First-principles data

When initially clean, siloxane-terminated α-quartz SiO$_2$(0001) with 2.8 O/nm² replaced by Cl (2 Cl per O) (cell area 1.44 nm²) is calculated with r2SCAN+rVV10 (remark: a rebuilt layer, which a real surface needn't reach), the mean Bader charge before the modification (surface Si bonded to 1 Cl of the added atoms) is 3.35 e, the mean Bader charge after the modification (surface Si bonded to 1 Cl of the added atoms) is 3.30 e, the mean length of the intact back bonds to O before the modification (surface Si bonded to 1 Cl of the added atoms) is 1.610 Å and the mean length of the intact back bonds to O after the modification (surface Si bonded to 1 Cl of the added atoms) is 1.613 Å.
We ran r2SCAN+rVV10 on the clean (110) surface of rutile-phase TiO$_2$ following HBr adsorption to a coverage of 1.7 molecules/nm² (cell area 1.15 nm²) (remark: sensitive to the slab's thickness) and found that its mean Bader charge before the modification (surface O bonded to 1 H of the added atoms) is -1.04 e, its mean Bader charge after the modification (surface O bonded to 1 H of the added atoms) is -1.23 e, its mean length of the intact back bonds to Ti before the modification (surface O bonded to 1 H of the added atoms) is 1.817 Å and its mean length of the intact back bonds to Ti after the modification (surface O bonded to 1 H of the added atoms) is 1.994 Å.
We ran r2SCAN+rVV10 on F-covered Mo(100) at a coverage of 2.5 F atoms/nm², starting from the clean surface (cell area 0.79 nm²) (remark: a rebuilt layer, which a real surface needn't reach; r2SCAN+rVV10's magnetism here may be an artefact) and found that its mean Bader charge before the modification (surface Mo bonded to 1 F of the added atoms) is -0.10 e, its mean Bader charge after the modification (surface Mo bonded to 1 F of the added atoms) is 0.26 e, its mean length of the intact back bonds to Mo before the modification (surface Mo bonded to 1 F of the added atoms) is 2.703 Å and its mean length of the intact back bonds to Mo after the modification (surface Mo bonded to 1 F of the added atoms) is 2.777 Å.
We ran r2SCAN+rVV10 on amorphous Al$_2$O$_3$ with 2.7 HCl nm⁻² adsorbed on the clean surface (cell area 1.11 nm²) (remark: a rebuilt layer, which a real surface needn't reach; one patch of a glass that a learned potential made) and found that its mean Bader charge before the modification (surface Al bonded to 1 Cl of the added atoms) is 2.55 e, its mean Bader charge after the modification (surface Al bonded to 1 Cl of the added atoms) is 2.57 e, its mean length of the intact back bonds to O before the modification (surface Al bonded to 1 Cl of the added atoms) is 1.736 Å and its mean length of the intact back bonds to O after the modification (surface Al bonded to 1 Cl of the added atoms) is 1.825 Å.
When fluorinated monoclinic ZrO$_2$(-111) (restructured, F-bearing) after a surface uptake of 3.0 HF nm⁻² (cell area 1.33 nm²) is calculated with r2SCAN+rVV10 (remark: a rebuilt layer, which a real surface needn't reach), the mean Bader charge before the modification (surface Zr bonded to 1 F of the added atoms) is 2.75 e, the mean Bader charge after the modification (surface Zr bonded to 1 F of the added atoms) is 2.79 e, the mean length of the intact back bonds to F, O before the modification (surface Zr bonded to 1 F of the added atoms) is 2.167 Å and the mean length of the intact back bonds to F, O after the modification (surface Zr bonded to 1 F of the added atoms) is 2.188 Å.
When amorphous InGaZnO$_4$ with 7.7 oxygen atoms per nm² of its clean surface exchanged for fluorine at 2 F per O (cell area 1.16 nm²) is calculated with r2SCAN+rVV10 (remark: a rebuilt layer, which a real surface needn't reach; one patch of a glass that a learned potential made), the mean Bader charge before the modification (surface Zn bonded to 4 F of the added atoms) is 1.30 e, the mean Bader charge after the modification (surface Zn bonded to 4 F of the added atoms) is 1.50 e, the mean length of the intact back bonds to O before the modification (surface Zn bonded to 4 F of the added atoms) is 1.951 Å and the mean length of the intact back bonds to O after the modification (surface Zn bonded to 4 F of the added atoms) is 2.099 Å.
When initially bare AlN(10-10), after adsorbing 9.7 HCl per nm² (0.93 nm² cell) is calculated with r2SCAN+rVV10 (remark: a rebuilt layer, which a real surface needn't reach), the mean Bader charge before the modification (surface Al bonded to 2 Cl of the added atoms) is 2.43 e, the mean Bader charge after the modification (surface Al bonded to 2 Cl of the added atoms) is 2.50 e, the mean length of the intact back bonds to N before the modification (surface Al bonded to 2 Cl of the added atoms) is 1.810 Å and the mean length of the intact back bonds to N after the modification (surface Al bonded to 2 Cl of the added atoms) is 1.932 Å.
When O adsorbed on clean cubic TaN(100), coverage 20.8 nm⁻² (cell area 0.77 nm²) is calculated with r2SCAN+rVV10 (remark: a rebuilt layer, which a real surface needn't reach; r2SCAN+rVV10's magnetism here may be an artefact; the slab may be too thin; the starting surface has a lower form), the mean Bader charge before the modification (surface Ta bonded to 1 O of the added atoms) is 1.94 e, the mean Bader charge after the modification (surface Ta bonded to 1 O of the added atoms) is 2.41 e, the mean length of the intact back bonds to N before the modification (surface Ta bonded to 1 O of the added atoms) is 2.191 Å and the mean length of the intact back bonds to N after the modification (surface Ta bonded to 1 O of the added atoms) is 2.199 Å.
We ran r2SCAN+rVV10 on HCl-adsorbed aminated monoclinic HfO$_2$(001) (7.6 HCl/nm² on a surface with 3.8 bridging NH$_2$/nm² and 3.8 bridging OH/nm²) (cell area 1.05 nm²) (remark: a rebuilt layer, which a real surface needn't reach; the starting surface has a lower form) and found that its mean Bader charge before the modification (surface Hf bonded to 1 Cl of the added atoms) is 2.69 e, its mean Bader charge after the modification (surface Hf bonded to 1 Cl of the added atoms) is 2.71 e, its mean length of the intact back bonds to N, O before the modification (surface Hf bonded to 1 Cl of the added atoms) is 2.142 Å and its mean length of the intact back bonds to N, O after the modification (surface Hf bonded to 1 Cl of the added atoms) is 2.125 Å.
We ran r2SCAN+rVV10 on H-covered Rh(111) at a coverage of 1.3 H atoms/nm², starting from the clean surface (cell area 0.75 nm²) (remark: its electronic state is in doubt; r2SCAN+rVV10's magnetism here may be an artefact) and found that its mean Bader charge before the modification (surface Rh bonded to 1 H of the added atoms) is -0.05 e, its mean Bader charge after the modification (surface Rh bonded to 1 H of the added atoms) is 0.01 e, its mean length of the intact back bonds to Rh before the modification (surface Rh bonded to 1 H of the added atoms) is 2.668 Å and its mean length of the intact back bonds to Rh after the modification (surface Rh bonded to 1 H of the added atoms) is 2.683 Å.
When 4H-SiC(0001), with one H on each top Si atom, after adsorbing 2.0 HCl per nm² (0.98 nm² cell) is calculated with r2SCAN+rVV10 (remark: a rebuilt layer, which a real surface needn't reach; on the hexagonally stacked one of this polytype's two terraces), the mean Bader charge before the modification (surface C bonded to 1 H of the added atoms) is -2.89 e, the mean Bader charge after the modification (surface C bonded to 1 H of the added atoms) is -2.18 e, the mean length of the intact back bonds to Si before the modification (surface C bonded to 1 H of the added atoms) is 1.883 Å and the mean length of the intact back bonds to Si after the modification (surface C bonded to 1 H of the added atoms) is 1.869 Å.
When GaN(0001) after 3.8 HCl per nm² adsorb on a surface having three Ga–OH and one Ga–H$_2$O per four top-layer Ga atoms (cell area 1.05 nm²) is calculated with r2SCAN+rVV10 (remark: a rebuilt layer, which a real surface needn't reach; the polar slab has an unscreened field; the starting surface has a lower form), the mean Bader charge before the modification (lifted surface Ga bonded to 2 Cl of the added atoms) is 1.74 e and the mean Bader charge after the modification (lifted surface Ga bonded to 2 Cl of the added atoms) is 1.83 e.
We ran r2SCAN+rVV10 on NiAl(110) + 13.0 Br/nm² (adsorbed on the bare surface) (cell area 0.92 nm²) (remark: a rebuilt layer, which a real surface needn't reach) and found that its mean Bader charge before the modification (lifted surface Al bonded to 4 Br of the added atoms) is 1.51 e and its mean Bader charge after the modification (lifted surface Al bonded to 4 Br of the added atoms) is 2.36 e.
When initially bare wurtzite ZnO(10-10), after adsorbing 8.9 HBr per nm² (1.34 nm² cell) is calculated with r2SCAN+rVV10 (remark: a rebuilt layer, which a real surface needn't reach), the mean Bader charge before the modification (surface O bonded to 1 H of the added atoms) is -1.25 e, the mean Bader charge after the modification (surface O bonded to 1 H of the added atoms) is -1.27 e, the mean length of the intact back bonds to Zn before the modification (surface O bonded to 1 H of the added atoms) is 1.921 Å and the mean length of the intact back bonds to Zn after the modification (surface O bonded to 1 H of the added atoms) is 1.986 Å.
When initially bare bixbyite In2O3(111), after replacing 10.1 O per nm² by S (cell area 1.78 nm²) is calculated with r2SCAN+rVV10 (remark: a rebuilt layer, which a real surface needn't reach), the mean Bader charge before the modification (lifted surface In bonded to 4 S of the added atoms) is 1.89 e and the mean Bader charge after the modification (lifted surface In bonded to 4 S of the added atoms) is 1.33 e.
When rearranged bare β-Ga$_2$O$_3$(010) after HF adsorption to a coverage of 5.1 nm⁻² (cell area 1.37 nm²) is calculated with r2SCAN+rVV10 (remark: a rebuilt layer, which a real surface needn't reach), the mean Bader charge before the modification (surface O bonded to 1 H of the added atoms) is -1.26 e, the mean Bader charge after the modification (surface O bonded to 1 H of the added atoms) is -1.28 e, the mean length of the intact back bonds to Ga before the modification (surface O bonded to 1 H of the added atoms) is 1.881 Å and the mean length of the intact back bonds to Ga after the modification (surface O bonded to 1 H of the added atoms) is 1.902 Å.
When H-covered Al(111) at a coverage of 21.8 H atoms/nm², starting from the clean surface (cell area 0.83 nm²) is calculated with r2SCAN+rVV10 (remark: a rebuilt layer, which a real surface needn't reach), the mean Bader charge before the modification (lifted surface Al bonded to 6 H of the added atoms) is 0.01 e, the mean Bader charge after the modification (lifted surface Al bonded to 6 H of the added atoms) is 2.35 e, the mean length of the intact back bonds to Al before the modification (lifted surface Al bonded to 6 H of the added atoms) is 2.820 Å and the mean length of the intact back bonds to Al after the modification (lifted surface Al bonded to 6 H of the added atoms) is 3.070 Å.
When Cl-passivated Si$_{0.5}$Ge$_{0.5}$(100)-2×1 (1 Cl/dimer atom) at an added O coverage of 13.1 atoms nm⁻² (cell area 1.23 nm²) is calculated with r2SCAN+rVV10 (remark: a rebuilt layer, which a real surface needn't reach; one random arrangement of the alloy), the mean Bader charge before the modification (lifted surface Ge bonded to 1 O of the added atoms) is 0.44 e and the mean Bader charge after the modification (lifted surface Ge bonded to 1 O of the added atoms) is 1.26 e.
When O-covered Cu(110) at a coverage of 2.8 O atoms/nm², starting from the clean surface (cell area 0.72 nm²) is calculated with r2SCAN+rVV10 (remark: a rebuilt layer, which a real surface needn't reach), the mean Bader charge before the modification (surface Cu bonded to 1 O of the added atoms) is 0.00 e, the mean Bader charge after the modification (surface Cu bonded to 1 O of the added atoms) is 0.21 e, the mean length of the intact back bonds to Cu before the modification (surface Cu bonded to 1 O of the added atoms) is 2.474 Å and the mean length of the intact back bonds to Cu after the modification (surface Cu bonded to 1 O of the added atoms) is 2.518 Å.
We ran r2SCAN+rVV10 on 1L MoS$_2$, adsorbed chlorine at an areal density of 8.6 atoms/nm² (cell area 1.40 nm²) (remark: a rebuilt layer, which a real surface needn't reach) and found that its mean Bader charge before the modification (surface Mo bonded to 1 Cl of the added atoms) is 1.33 e, its mean Bader charge after the modification (surface Mo bonded to 1 Cl of the added atoms) is 1.42 e, its mean length of the intact back bonds to S before the modification (surface Mo bonded to 1 Cl of the added atoms) is 2.403 Å and its mean length of the intact back bonds to S after the modification (surface Mo bonded to 1 Cl of the added atoms) is 2.398 Å.
We ran r2SCAN+rVV10 on Si(111), with one H on each top Si atom, after replacing 2.6 H per nm² by Br (1.15 nm² cell) and found that its mean Bader charge before the modification (surface Si bonded to 1 Br of the added atoms) is 0.67 e, its mean Bader charge after the modification (surface Si bonded to 1 Br of the added atoms) is 0.47 e, its mean length of the intact back bonds to Si before the modification (surface Si bonded to 1 Br of the added atoms) is 2.346 Å and its mean length of the intact back bonds to Si after the modification (surface Si bonded to 1 Br of the added atoms) is 2.345 Å.
When RuAl(110) + 16.0 O/nm² (adsorbed on the bare surface) (cell area 1.00 nm²) is calculated with r2SCAN+rVV10 (remark: a rebuilt layer, which a real surface needn't reach; r2SCAN+rVV10's magnetism here may be an artefact), the mean Bader charge before the modification (surface Ru bonded to 2 O of the added atoms) is -1.83 e, the mean Bader charge after the modification (surface Ru bonded to 2 O of the added atoms) is -0.27 e, the mean length of the intact back bonds to Al before the modification (surface Ru bonded to 2 O of the added atoms) is 2.578 Å and the mean length of the intact back bonds to Al after the modification (surface Ru bonded to 2 O of the added atoms) is 2.798 Å.
When O-covered Ru(0001) at a coverage of 1.3 O atoms/nm², starting from the clean surface (cell area 0.76 nm²) is calculated with r2SCAN+rVV10, the mean Bader charge before the modification (surface Ru bonded to 1 O of the added atoms) is -0.06 e, the mean Bader charge after the modification (surface Ru bonded to 1 O of the added atoms) is 0.23 e, the mean length of the intact back bonds to Ru before the modification (surface Ru bonded to 1 O of the added atoms) is 2.656 Å and the mean length of the intact back bonds to Ru after the modification (surface Ru bonded to 1 O of the added atoms) is 2.700 Å.
When reconstructed hydroxylated hexagonal La$_2$O$_3$(0001) with OH groups after adsorption of 6.7 HF/nm² (cell area 1.20 nm²) is calculated with r2SCAN+rVV10 (remark: a rebuilt layer, which a real surface needn't reach), the mean Bader charge before the modification (lifted surface O bonded to 1 H of the added atoms) is -1.31 e, the mean Bader charge after the modification (lifted surface O bonded to 1 H of the added atoms) is -1.25 e, the mean length of the intact back bonds to La before the modification (lifted surface O bonded to 1 H of the added atoms) is 2.483 Å and the mean length of the intact back bonds to La after the modification (lifted surface O bonded to 1 H of the added atoms) is 2.550 Å.